the reaction Sc(N(CH3)2)3* → Sc(CH3NCH2)(N(CH3)2)2* + H* on Al/Sc-terminated Al3Sc(111) precovered with 6.9 CH3 per nm², 2.03 nm² cell by harmonic transition-state theory on RPBE//rev-vdW-DF2 (remark: may be too fast, as any rise to the separated fragments isn't counted) => common logarithm of the reaction probability per surface collision from the gas phase at 300 °C, layer blocking not included -19.8